Simulation summary

Compound  Space group  Method  Mean distance from the Cr site to its 3 nearest neighbours [Å]
Cr$_{2}$Cs$_{4}$S$_{5}$  Cm, monoclinic  PBEsol  2.164